formula	space group	case	lab value	functional	result
Br4 Cs2 I5 Ta3	C2/m	-	-	rev-vdW-DF2	ΔHf -0.95 eV/atom
Au1 Rb1 S1	Pmma	-	-	DFT-HSE06	computed E_gap 2.26 eV
B1 Be1 Co3 Sc1	P6/mmm	-	-	DFT-r2SCAN	shear modulus 68 GPa; Young's modulus 178 GPa
Be1 Sc2 Si2	P4/mbm	-	-	DFT-PBE	ΔHf -0.58 eV/atom
Cr1 N4 Si2	P63/mmc	-	-	DFT-r2SCAN	crystal density 3.92 g/cm3; energy above the lowest-energy combination of other phases 143 meV/atom; crystal binding energy relative to isolated atoms 5.53 eV/atom
Br1 Cl4 P1	P-43m	-	-	rev-vdW-DF2	net spin moment 0.00 μB/atom
Ne1 O6 Sr1 Ta2	P4/mmm	-	-	DFT-HSE06	computed minimum direct band gap 3.76 eV; crystal density 7.56 g/cm3; energy above the lowest-energy combination of other phases 78 meV/atom
titanium(III) fluoride	C2/c	-	TiF3 (R-3c): density = 2.98 g/cm³	r²SCAN+U	crystal density 3.15 g/cm3; energy above the lowest-energy combination of other phases -182 meV/atom
PtZn	I4/mmm	no spin	-	r²SCAN+rVV10	ΔHf -0.33 eV/atom
Na4 O11 Ta2 Ti2	R-3m	-	-	r²SCAN+U	volume 13.0 Å³ per atom
H2 Na4 O3	Pbam	-	-	r²SCAN+rVV10	volume 12.2 Å³ per atom
Co1 Cu1 O4 Sr2	Pmmm	-	-	DFT-r2SCAN	volume 13.3 Å³ per atom
CaBi3O4Br3	I4mm	-	-	DFT-HSE06	computed E_gap 1.80 eV
Ba2MnUO6	Fm-3m	-	-	r²SCAN+U	volume 15.3 Å³ per atom
F3 Tl1 Zn1	Pm-3m	-	-	DFT-PBE	computed minimum direct band gap 4.01 eV
VNiSb	F-43m	-	-	DFT-r2SCAN	ΔHf -0.22 eV/atom
Zr2Pb15S3	P-6m2	-	-	DFT-r2SCAN	volume 28.4 Å³ per atom
Mn5O8(OH)2	Cm	-	-	PET-OMat, quasi-harmonic to first order (on a structure that the potential relaxed and DFT didn't)	direction-averaged linear CTE at room temperature (MLIP) 8.5 ×10⁻⁶ K⁻¹; linear thermal expansivity α averaged over 300–1000 K with a machine-learned force field 10.5 ×10⁻⁶ K⁻¹; Grüneisen γ (300 K, ML potential) 1.12
F2 Li1 O2 Os1	P-421m	-	-	DFT-r2SCAN	net spin moment 0.00 μB/atom
Al1 Te2 Tl1	I4/mcm	-	-	DFT-HSE06	computed E_gap 1.09 eV
ramsdellite MnO2	Pnma	-	density = 4.84 g/cm³ (ramsdellite, calculated from X-ray cell)	r²SCAN+U+rVV10	crystal density 4.90 g/cm3; energy above the lowest-energy combination of other phases 14 meV/atom
K4As4O9	Pm	-	-	DFT-r2SCAN	crystal density 3.21 g/cm3; energy above the lowest-energy combination of other phases 14 meV/atom; crystal binding energy relative to isolated atoms 4.04 eV/atom
B1 Ga1 Na2 O4	I-4	-	-	DFT-r2SCAN	crystal density 3.74 g/cm3; energy above the lowest-energy combination of other phases 48 meV/atom; crystal binding energy relative to isolated atoms 5.02 eV/atom
B1 Nb1 O1 Sc1	Cmcm	-	-	DFT-PBE	compression modulus 206 GPa